{"formula": "an N vacancy near the interface of SiO2 on Si3N4 (model 2)", "case": "6.3 Å into the amorphous Si3N4 from interface 2, at a site bonded to 3 Si", "xc": "r2SCAN", "remark": "one site in one model; the same calculation in HSE06 missed its lab check", "ε(0/-1) − E_VBM, a-Si3N4 [eV]": 2.03}